GaN (P63mc) with Mg on 1.39% of the Ga sites (6.1×10²⁰ cm⁻³), periodic array of neutral dopants, at the undoped r2SCAN lattice, no spin-orbit coupling / DFT-r2SCAN (remark: not checked against measurements) / Fermi energy below the valence band edge for jellium doping of the pure host to the same hole density: 0.103 eV